[r²SCAN ΔSCF on r²SCAN+rVV10 geometries] hydroxylated α-Al₂O₃(0001) surface with 15.3 bridging OH groups per nm², C atom (bonded to 3 C; 3.0 Å above the adsorbate-free surface's top heavy atom) of intact adsorbed Mg(EtCp)2, coverage 0.73 per nm² (remark: not checked against measurements; partly dissociated, with a bond stretched by over 18%): core-level C 1s binding-energy shift (relative to C bonded to 3 C and Mg in gaseous Mg(EtCp)2) = -2.83 eV, initial-state part of the C 1s shift (relative to C bonded to 3 C and Mg in gaseous Mg(EtCp)2) = -1.87 eV, final-state (screening) part of the C 1s shift (relative to C bonded to 3 C and Mg in gaseous Mg(EtCp)2) = -0.96 eV